Computed values

Within GGA-PBEsol, PbTiO3 (lead titanium oxide) (Amm2) (remark: doubtful) is found to have a static dielectric constant ε0 of 201. When PbTiO3 (phase not stated) is measured, the static permittivity is 200 (approximate, ceramic with PbTiO3 main phase).

Within DFT-LDA, PbSi4C7 (P-6) (remark: doubtful: the gap is so narrow that the bands may be crossed or inverted) is found to have a calculated VBM–CBM gap of 0.1 eV.

Al6P5As (R3) (constrained to the Ga6P5As lattice) was studied in HSE06@PBE, where its calculated VBM–CBM gap equals 2.6 eV.

Within DFT-LDA, cubic boron nitride is found to have a calculated VBM–CBM gap of 4.5 eV. In the lab, BN (F-43m) shows a band gap of 6.4 eV (zincblende, 300 K, indirect).

Within GGA-PBE, PdNi3 (Fm-3m) is found to have a lowest zone-centre optic mode frequency (negative when imaginary) of 164.7 cm-1.

TiSn3S3Se5 (P3m1) (biaxially strained by +1% in the (0001) plane) was studied in PBE+D3(BJ) (remark: doubtful: the gap is so narrow that the bands may be inverted), where its orientationally averaged effective hole mass (harmonic average) equals 0.743 m0.

Within GGA-PBEsol, Sc2InN3 (P-3m1) (constrained to the Sc2GaN3 lattice) (remark: without LO-TO splitting) is found to have a top zone-centre optical mode of 687 cm-1.

Within MACE-MPA-0 (machine-learned potential), AuLi7O4 (R-3m) is found to have an enthalpy of formation of -1.5 eV per atom.

TaWN2 (P-6m2) was studied in GGA-PBEsol, where its V/N equals 10 Å^3/atom.

Mg3CTe (Pm-3m) (biaxially strained by +0.8% in the (001) plane) was studied in PBE0@PBE, where its calculated VBM–CBM gap equals 2.0 eV.

Within r2SCAN meta-GGA, Zr2TiGeO8 (Cm) (biaxially strained by +1% in the (100) plane) is found to have a distance from Ti to its farthest first-shell neighbor of 2.400 angstrom and a lattice strain perpendicular to the (100) planes of -0.915 %.

NbZrCrN3 (I4mm) ((001) in-plane biaxial strain of +1%, no out-of-plane cell relaxation) was studied in GGA-PBE, where its mean nearest-neighbour distance equals 2.094 angstrom, its minimum distance from Zr to its nearest neighbors equals 2.123 angstrom and its distance from Zr to its farthest first-shell neighbor equals 2.327 angstrom.